First-principles data

vdW-DF-cx predicts that a Sn$_2$Se$_3$(0001) slab (R-3c, No. 167) (13.0 Å film) has an ionization potential (IP) of 4.76 eV.

hybrid DFT (HSE06) predicts that Ta2VMo3 (P4/mmm) (remark: doubtful: it includes the strain energy of another functional's geometry) has a formation energy per atom of -0.16 eV/atom.

DFT (PBEsol) predicts that Cu substituting for Ni (site 1 of 3) in CoNi7 (P-6m2) (1 in 21) has a substitution energy of 0.10 eV.

DFT (r2SCAN) predicts that Pt-site Al ($\mathrm{Al_{Pt}}$) (next to 8 Cu and 4 Pt) in Pt$_5$PdCu$_6$ (P2/m, No. 10) (1 in 10) has an average DOS within approximately ±0.4 eV of the Fermi level of 0.672 states/eV per atom.